DFT results

| Formula | Space group | Method | Color coordinate L* | a* (CIELAB colour) | b* | CIE 1976 a,b chroma |
|---|---|---|---|---|---|---|
| Ni12Sn3Te | #123 | r2SCAN | 82 | 1 | 13 | 13 |
| MgPdCuAu | #47 | r2SCAN | 83 | 4 | 7 | 8 |
| TiTaB4 | P6/mmm | r2SCAN | 78 | 4 | 7 | 8 |
| MgRh3Ge7 | #167 | r2SCAN | 78 | 1 | 1 | 1 |